First-principles data

a-InGaZnO4 at a low density of 4.75 g/cm³, O atom (neighbours Ga at 1.84 Å (which has 4 O), Zn at 2.02 Å (4 O), In at 2.09 Å (6 O)), sample 3, generated by quenching, no defect introduced, smeared by 1 eV, energy axis anchored to the peak position measured for ZnO
functional: r2SCAN with a full core hole
remark: not checked against measurements; a learned potential made the glass
peak cross-section of the O K-edge absorption (1st of 4 peaks): 0.82 Mb
peak cross-section of the O K-edge absorption (2nd of 4 peaks): 0.93 Mb
peak cross-section of the O K-edge absorption (3rd of 4 peaks): 0.58 Mb
peak cross-section of the O K-edge absorption (4th of 4 peaks): 0.44 Mb

non-crystalline SiO2 with 4.1 surface OH groups per square nanometer, reaction O-H* + Ru(tmm)(CO)3 → O-Ru(CO)3(tmm·H)* (Ru(tmm)(CO)3 = tricarbonyl(trimethylenemethane)ruthenium), cell footprint 1.45 nm², gas pressure set to 10 Pa
functional: transition-state theory on rev-vdW-DF2//r2SCAN+rVV10
remark: this method missed its lab check on sticking probabilities; one patch of a glass that a learned potential made; the product can fall back, so it assumes a further step that takes 1 s; the reference surface relaxed to a lower form; the slab has a lower form
log10 of the net rate per site in s⁻¹, ignoring competing reactions (150 °C): -4.5
log10 of the net rate per site in s⁻¹, ignoring competing reactions (250 °C): -6.1
log10 of the net rate per site in s⁻¹, ignoring competing reactions (350 °C): -7.4
log10 of the net rate per site in s⁻¹, ignoring competing reactions (450 °C): -8.4

AlEt3 adsorbed on Ru(0001), with a quarter layer of O in hcp hollows (2×2), molecularly adsorbed at 0.99 per nm²
functional: r2SCAN+rVV10
net Bader charge on the adsorbate: 0.26 e
work function change on adsorption: -0.59 eV

adsorbate-free Mo (110) facet, F atom (in F4Mo; bonded to Mo, and to Mo of the surface; one of 3 alike) of reacted MoF6 (split into F4Mo (on Mo) and 2 × F (on Mo)), surface coverage 0.89 nm⁻²
functional: r2SCAN ΔSCF on r2SCAN+rVV10 geometries
remark: not checked against measurements; other products may be lower
core-level F 1s binding-energy shift (relative to F bonded to Mo in gaseous MoF6, after adding the adsorbate-free surface's work function): -4.06 eV
initial-state part of the F 1s shift (relative to F bonded to Mo in gaseous MoF6, after adding the adsorbate-free surface's work function): -1.35 eV
final-state (screening) part of the F 1s shift (relative to F bonded to Mo in gaseous MoF6, after adding the adsorbate-free surface's work function): -2.71 eV

4H-SiC (P63mc), Co on Si's site, in its lowest form at each charge
functional: r2SCAN
remark: the spin is unsure; not checked against measurements
transition level above valence band (-1/-2): 1.66 eV
pressure coefficient of the transition level's height above the valence band (-1/-2): 7 meV/GPa
pressure coefficient of the transition level's depth below the conduction band (-1/-2): -4 meV/GPa

amorphous In-Ga oxide (In:Ga = 1:2), O atom (bonded to 2 In and 1 Ga; 2.65 Å from the defect) at an O vacancy holding one H (charge -1; as H on metal; the missing O was bonded to 4 In; nearest metals In at 2.0 Å, In at 2.1 Å, In at 2.2 Å, In at 2.8 Å and Ga at 3.3 Å)
functional: HSE06 on r2SCAN geometries
remark: such values missed their lab check; a learned potential made the glass; metals trap two of the electrons, and in HSE06 such forms are almost never as stable as charge +1
quadrupole coupling C_Q of ¹⁷O: 5.04 MHz

OH/H-terminated Si(100)-(2×1) (one of each per dimer, all OH on the same side of the dimer row), reaction O-H* + AlCl3 → O-AlCl2* + HCl (first ligand exchange), periodic cell with a 1.18 nm² cross section
functional: transition-state theory on HSE06-D3(BJ)//r2SCAN+rVV10 with a CCSD(T) cluster correction
remark: r2SCAN+rVV10 missed its lab check on barriers
log10 of the rate constant of crossing the barrier in s⁻¹ (from the adsorbed state, 100 °C): -0.7
log10 of the rate constant of crossing the barrier in s⁻¹ (from the adsorbed state, 200 °C): 2.1
log10 of the rate constant of crossing the barrier in s⁻¹ (from the adsorbed state, 300 °C): 3.9
log10 of the rate constant of crossing the barrier in s⁻¹ (from the adsorbed state, 400 °C): 5.2

bare (110) face of tungsten, reaction C2H3O2* + H2 → AcOH + H* at a full inhibitor layer of acetic acid (bound by AcOH → C2H3O2* + ½ H2; 7.4 per nm²), lateral cell area: 1.48 nm²
functional: r2SCAN+rVV10
remark: this method missed its lab check on layers' densities and losses
activation barrier (from the adsorbed state): 1.66 eV
transition-state energy (relative to the separated reactants): 1.62 eV
largest barrier from a minimum on the path itself: 1.72 eV
reaction energy (from the separated reactants to the adsorbed products): 0.85 eV
reaction energy (from the separated reactants to the separated products): 1.76 eV
desorption energy of the gaseous product: 0.91 eV

second activated complex formed as water breaks the Si–Ge bond of Si(GeH3)3-GeH3 (a cluster mimicking SiGe) in an aqueous medium, 3 further explicit waters, in pure water, direct path with no adduct; at this point: 2 H transfers
functional: B3LYP-D4/C-PCM
Si-Ge distance (bond to the leaving group): 4.091 Å
magnitude of the imaginary frequency: 1320 cm-1

gas-phase ligand-exchange reaction In(CH3)3 + Si2H6 → InH(CH3)2 + CH3SiH2SiH3
functional: transition-state theory with Eckart tunneling on PW6B95-D3(BJ)//ωB97X-D3(BJ)
remark: not checked against measurements
log10 of the rate constant in cm³ molecule⁻¹ s⁻¹ (100 °C, high-pressure limit): -31.2
log10 of the rate constant in cm³ molecule⁻¹ s⁻¹ (200 °C, high-pressure limit): -27.8
log10 of the rate constant in cm³ molecule⁻¹ s⁻¹ (300 °C, high-pressure limit): -25.5
log10 of the rate constant in cm³ molecule⁻¹ s⁻¹ (400 °C, high-pressure limit): -23.9

zinc-blende SiGe (F-43m), B on Ge's site next to a vacancy of Si, an ordered alloy, in its lowest form at each charge
functional: HSE06
remark: not checked against measurements
lowest principal value of the elastic dipole (positive if it expands the crystal) (charge 0): -22.6 eV
middle principal value of the elastic dipole (positive if it expands the crystal) (charge 0): -10.5 eV
highest principal value of the elastic dipole (positive if it expands the crystal) (charge 0): -3.8 eV

IrPdB (Fdd2), relaxed using the r2SCAN functional, c the shortest axis and b the longest
functional: HSE06
ballistic conductance per area (across the (001) plane): 0.466 ×10¹⁵ S/m²
ballistic conductance per area (across the (100) plane): 0.458 ×10¹⁵ S/m²
ballistic conductance per area (across the (010) plane): 0.277 ×10¹⁵ S/m²
ballistic conductance per area (across the (110) plane): 0.405 ×10¹⁵ S/m²
ballistic conductance per area (across the (101) plane): 0.465 ×10¹⁵ S/m²
ballistic conductance per area (across the (011) plane): 0.426 ×10¹⁵ S/m²

HfO2:Y (6.25 cat%) in the monoclinic P21/c phase with compensating V_O on 1.56% of sites, in-plane lattice fixed to the polar phase's (001) plane at -1% biaxial strain, most stable orientation of this phase, one Hf30Y2O63 special quasirandom structure
functional: r2SCAN
remark: not checked against measurements
shortest edge of the pseudocubic cell: 4.995 Å
middle edge of the pseudocubic cell: 5.208 Å
longest edge of the pseudocubic cell: 5.337 Å

180-degree domain wall lying in (010) in ferroelectric Pca21 ZrO2, +2% biaxial strain across the polar axis, wall with polar layers in register and the tetragonal pattern reversed (locally Pbca)
functional: LDA on r2SCAN+rVV10 geometries
remark: not checked against measurements
wall energy: 0.7 mJ/m²
barrier for the whole wall to move one step (with oxygen crossing the cation plane): 203.1 mJ/m²

the reaction SiBr3N(CH3)2* → SiBr2N(CH3)2* + Br* on Si-terminated hexagonal MoSi2(10-11)
functional: harmonic transition-state theory on r2SCAN+rVV10//rev-vdW-DF2
remark: the same calculation in rev-vdW-DF2 missed its lab check on barriers; the surface itself rearranges; the saddle is mainly another motion than the bond's breaking
log10 of the backward rate constant in s⁻¹ (300 °C, per site at unit coverages): -6.0

t-HfO2 (110) slab in vacuum (P42/nmc, 4 cation layers), Miller indices refer to a 3.6 × 3.6 × 5.2 Å cell, 2 O per 26 Å² cell on each surface replaced by 2 F each
functional: one-shot HSE06 on r2SCAN+rVV10 orbitals and geometries
remark: not checked against measurements; the film left that phase as it relaxed, and what it became depends on the search
excess energy per surface area (mean of both faces, relative to the crystal and free HF and H2O at 0 K): -1.668 J/m²
energy relative to the bulk monoclinic (P21/c) phase and free HF and H2O at 0 K: -521.2 meV per cation

N on O's site in amorphous In-Ga-Zn oxide (In:Ga:Zn = 2:3:1), charge -1, as a nitride ion, with N bonded to Ga at 1.87 Å, Ga at 1.94 Å, In at 2.13 Å, In at 2.14 Å
functional: r2SCAN
remark: a learned potential made the glass
highest harmonic wavenumber of the defect's atoms, with the host held: 728 cm-1
Bader charge of that N: -1.56 e

the reaction CCH2CHC* → CCHCHC* + H* on Ir(211)
functional: r2SCAN+rVV10//rev-vdW-DF2
remark: the same calculation in rev-vdW-DF2 missed its lab check
activation barrier from the adsorbed reactant: 0.94 eV

an isolated pair of neutral O and Te atoms, lowest electronic state found, classical scattering by the repulsive part of the potential, Te striking O at rest, by laboratory energy
functional: scalar-relativistic r2SCAN
remark: not checked against measurements
nuclear stopping cross section (at 898 eV): 559 eV Å²
nuclear stopping cross section (at 2693 eV): 999 eV Å²
nuclear stopping cross section (at 8975 eV): 1620 eV Å²
nuclear stopping cross section (at 26926 eV): 2220 eV Å²

gas-phase reaction cyclo[C(CH2CH3)CH2CH2CH2CH2CH] → cyclo[C(CH2CH3)CH2CH2CH2CHCH] + H
functional: optB88-vdW//PBE0-D3(BJ)
remark: not checked against measurements
reaction enthalpy at 298 K: 332.1 kJ/mol

the gas-phase reaction CdMe2 + H2O → CdMe(OH) + CH4
functional: r2SCAN-D4//PBE0-D3(BJ)
remark: not checked against measurements; the barrier from the reactants' complex may be much higher
activation enthalpy at 298 K (one step, from separated reactants): 67.8 kJ/mol

ZnO(11-20) with an amorphous Al2O3 overlayer, O atom (bonded to 2 Al at 1.71 to 1.77 Å with an angle of 135°; 3.0 Å into the amorphous Al2O3 from the interface) in a stack
functional: HSE06 ΔSCF
remark: atoms' shifts narrowly missed their lab check; one small model of the interface; includes this model's interface dipole
core-level O 1s binding-energy shift (relative to the mean line inside the ZnO): -0.86 eV

amorphous Al2O3 with 7.2 OH per nm², MoO2Cl2 adsorbed on a full inhibitor layer of hexafluoroacetylacetone (enol) (bound by Hhfac + OH* → C5HO2F6* + H2O; 2.7 per nm²), less one molecule per cell,, 1.11 nm² cell, gas at 10 Pa
functional: transition-state theory on rev-vdW-DF2//r2SCAN+rVV10
remark: not checked against measurements; one patch of a glass that a learned potential made; the slab has a lower form; with estimated vibrations
log10 of the equilibrium fractional coverage by the intact molecule, ignoring reactions (400 °C): -12.0

carbon (Fd-3m), substitutional N impurity paired with a substitutional O impurity, charge +1, C3v symmetry, atom: the defect's N, with 3 C as neighbours
functional: r2SCAN
single-atom (Einstein) wavenumber (stiffest axis, with all other atoms held): 980 cm-1
single-atom (Einstein) wavenumber (middle axis, with all other atoms held): 963 cm-1
single-atom (Einstein) wavenumber (softest axis, with all other atoms held): 781 cm-1